First-principles data

the Ti + Ru system (two neutral atoms in free space) (lowest electronic state found, spin-unrestricted) was studied in scalar-relativistic r2SCAN, where its total spin squared ⟨S²⟩ at an interatomic distance of 0.25 Å equals 0.00, its total spin squared ⟨S²⟩ at an interatomic distance of 0.3 Å equals 2.01, its total spin squared ⟨S²⟩ at an interatomic distance of 0.35 Å equals 2.01, its total spin squared ⟨S²⟩ at an interatomic distance of 0.4 Å equals 2.01, its total spin squared ⟨S²⟩ at an interatomic distance of 0.45 Å equals 1.01 and its total spin squared ⟨S²⟩ at an interatomic distance of 0.5 Å equals 1.01. Within scalar-relativistic r2SCAN, an isolated pair of neutral Si and Xe atoms (lowest electronic state found, spin-unrestricted) is found to have a total spin squared ⟨S²⟩ at an interatomic distance of 0.6 Å of 2.01, a total spin squared ⟨S²⟩ at an interatomic distance of 0.7 Å of 2.02, a total spin squared ⟨S²⟩ at an interatomic distance of 0.8 Å of 2.06, a total spin squared ⟨S²⟩ at an interatomic distance of 0.9 Å of 2.01, a total spin squared ⟨S²⟩ at an interatomic distance of 1 Å of 2.01 and a total spin squared ⟨S²⟩ at an interatomic distance of 1.1 Å of 2.02.